zinc-blende GaAs, C(As)–V(As) complex, charge -1, spin 1/2, about C1 symmetry, nucleus: As with 4 Ga at 2.44 to 2.51 Å, 2.48 Å from the atom with the most spin by PBEsol on HSE06 geometries (remark: this charge is never the stable one) -> ⁷⁵As NQCC 38.9 MHz, net spin within the atom's Voronoi cell 0.057 electrons